Q: What does transition-state theory on optB88-vdW//r2SCAN+rVV10 (no better than guessing on published processes) give for the initial uptake of MoCl5 after the inhibitor trimethoxy(phenyl)silane (100 Pa; a full layer wherever it stays) on bare molybdenum(110) versus amorphous SiO$_{2}$, OH coverage 4.1 nm⁻² (10 Pa precursor partial pressure) (remark: r2SCAN+rVV10 missed its lab check on sticking probabilities; first steps on ideal surfaces, not a film's selectivity; one patch of a glass that a learned potential made; the slab has a lower form; this approach missed its lab check on selectivity; uptake on Mo(110) may be too high; uptake on SiO2 may be too low)?
A: The log10[uptake rate on Mo(110) / uptake rate on SiO$_{2}$] at 250 °C is 5.6.